fluorinated monoclinic HfO2(001), with 7.6 bridging F per nm², surface Hf atom (bonded to 4 O and 2 F, and to S of the adsorbate; 1.0 Å below the adsorbate-free surface's top heavy atom) beside intact adsorbed H2S, coverage 0.95 per nm²; r2SCAN ΔSCF on r2SCAN+rVV10 geometries (remark: its lab check passed, but had no case like this; one of several forms of this termination; the surface is metastable, as it has a lower form; less sure for a transition metal in a compound); Hf 4f7/2 relative binding energy (substrate line set to zero): 0.05 eV; initial-state contribution to the Hf 4f7/2 core-level shift relative to the substrate peak: -0.17 eV; final-state component of the Hf 4f7/2 CLS (referenced to the substrate line): 0.22 eV
OH-terminated α-cristobalite SiO$_2$(101) bearing 4.9 single Si–OH groups per square nanometer, C atom (in a molecule with no bond to the surface; bonded to 3 H and C) of intact adsorbed (1,5-cyclooctadiene)(ethylcyclopentadienyl)iridium, at a coverage of 0.61/nm²; HSE06 ΔSCF on r2SCAN+rVV10 geometries (remark: its lab check passed, but had no case like this); C 1s binding energy (referenced to the vacuum level of the adsorbate-free surface, calibrated to one measured line): 290.47 eV